First-principles data

ordered Cd$_{0.5}$Hg$_{0.5}$S (space group P3m1), (11-20) surface plane, 4.1 Å film | HSE12s | ionisation energy 6.4 eV
Hf3N4 (space group R-3m), (11-20) surface, 5.1 Å film | DFT-r2SCAN | ionisation energy 3.3 eV
Ba3Y2O6 (space group I4/mmm), (101) surface, 4.3 Å film | DFT-HSE06 | ionisation energy 4.7 eV
ordered Mg$_{0.25}$Cd$_{0.5}$Hg$_{0.25}$Te (space group R3m), (11-20) surface plane, 4.6 Å film | DFT-PBEsol | ionisation energy 5.4 eV
ordered Cd$_{0.8}$Zn$_{0.2}$S$_{0.8}$Se$_{0.2}$ (space group Imm2), (010) surface plane, 4.1 Å film | vdW-DF-C09 | ionisation energy 5.8 eV
KLiS (space group P4/nmm), (100) surface plane, 12.8 Å film | DFT-r2SCAN | ionisation energy 4.2 eV
RhTeBr, neutral Te vacancy in a sheet, 36-atom cell | HISS (remark: doubtful: the k-mesh, or the interpolation on it, may be too coarse) | ionisation energy 6.5 eV
15R-zinc sulphide, (11-20) surface plane, 3.8 Å film | DFT-r2SCAN | ionisation energy 6.4 eV [measured: ZnS (phase not stated): ionisation energy = 7.5 eV]